DFT results

Task: estimate the ωB97M-V//r2SCAN+rVV10 result for the reaction Ga(hfac)3* → Ga vacancy + Ga(hfac)3(g) at a top Ga atom (originally bonded to 5 F) on GaF$_3$(01$\bar{1}$2) (5-fold-coordinated site) (surface unit cell of 2.01 nm²) (remark: not checked against measurements; a state may be metastable; crowded by its periodic images).
Answer: energy change on desorption of the etch product 2.76 eV

Task: estimate the HSE06-D3(BJ)//r2SCAN+rVV10 result for the reaction Mg(CH3)* + F* → Mg vacancy + MgF(CH3)(g) at a top Mg atom (originally bonded to 5 F) on MgF2(110) (1.58 nm² cell) (remark: not checked against measurements; a state may be metastable).
Answer: energy change on desorption of the etch product 4.45 eV

Q: What does r2SCAN+rVV10 give for the reaction Cd(hfac)2* → Cd vacancy + Cd(hfac)2(g) at a top Cd atom (originally bonded to 7 F) on CdF$_2$ (111) surface (surface unit cell of 1.50 nm²) (remark: not checked against measurements)?
A: The energy change on desorption of the etch product is 4.10 eV.

Task: estimate the rev-vdW-DF2//r2SCAN+rVV10 result for the reaction AlCl* + 2 F* → Al vacancy + AlF2Cl(g) at a top Al atom (originally bonded to 5 F) on (11$\bar{2}$0)-oriented α-AlF$_3$ (surface unit cell of 1.39 nm²) (remark: not checked against measurements).
Answer: energy change on desorption of the etch product 3.48 eV

Task: estimate the RPBE//r2SCAN+rVV10 result for the reaction Mg(OH)* + Cl* → Mg vacancy + MgCl(OH)(g) at a top Mg atom (originally bonded to 5 Cl) on MgCl$_2$ (10$\bar{1}$4) surface (surface unit cell of 1.56 nm²) (remark: not checked against measurements).
Answer: energy change on desorption of the etch product 2.85 eV

Q: What does ωB97M-V//r2SCAN+rVV10 give for the reaction Al(CH3)2* + F* → Al vacancy + AlF(CH3)2(g) at a top Al atom (originally bonded to 3 O and 3 F) on α-Al$_2$O$_3$(0001) slab with a fluorinated surface holding 15.3 F per nm² (surface unit cell of 1.37 nm²) (remark: not checked against measurements)?
A: The energy change on desorption of the etch product is 2.25 eV.

Q: What does r2SCAN+rVV10 give for the reaction GaCl3* → Ga vacancy + GaCl3(g) at a top Ga atom (originally bonded to 3 F and 2 O) on fluorinated β-Ga2O3(010), with 11.6 F per nm² (1.37 nm² cell) (remark: not checked against measurements; a state may be metastable; the surface is metastable, as it has a lower form)?
A: The energy change on desorption of the etch product is 3.60 eV.

Task: estimate the RPBE//r2SCAN+rVV10 result for the reaction Hf(hfac)4* → Hf vacancy + Hf(hfac)4(g) at a top Hf atom (originally bonded to 6 F) on amorphous HfOF2 (1.39 nm² cell) (remark: not checked against measurements; a state may be metastable; crowded by its periodic images; one site of one small amorphous model).
Answer: energy change on desorption of the etch product -2.62 eV

Q: What does ωB97M-V//r2SCAN+rVV10 give for the reaction ZnH2* → Zn vacancy + ZnH2(g) at a top Zn atom (originally bonded to 4 F and 1 O) on fluorinated w-ZnO(10$\bar{1}$0) (11.9 F/nm²) (surface unit cell of 1.34 nm²) (remark: not checked against measurements; a state may be metastable; the surface is metastable, as it has a lower form)?
A: The energy change on desorption of the etch product is 1.84 eV.

Task: estimate the HSE06-D3(BJ)//r2SCAN+rVV10 result for the reaction InCl* + 2 F* → In vacancy + InF2Cl(g) at a top In atom (originally bonded to 3 O and 3 F) on F-terminated bixbyite In$_2$O$_3$(111) (3.4 F nm⁻²) (surface unit cell of 1.78 nm²) (remark: not checked against measurements).
Answer: energy change on desorption of the etch product 6.02 eV

Task: estimate the HSE06-D3(BJ)//r2SCAN+rVV10 result for the reaction Zr(hfac)4* → Zr vacancy + Zr(hfac)4(g) at a top Zr atom (originally bonded to 6 F) on ZrF$_4$($\bar{1}$11) in the β phase (surface unit cell of 1.80 nm²) (remark: not checked against measurements; crowded by its periodic images).
Answer: energy change on desorption of the etch product 1.10 eV

Q: What does rev-vdW-DF2//r2SCAN+rVV10 give for the reaction SnCl3* + F* → Sn vacancy + SnFCl3(g) at a top Sn atom (originally bonded to 6 F) on SnF4(001) (1.65 nm² cell) (remark: not checked against measurements; a state may be metastable)?
A: The energy change on desorption of the etch product is 1.79 eV.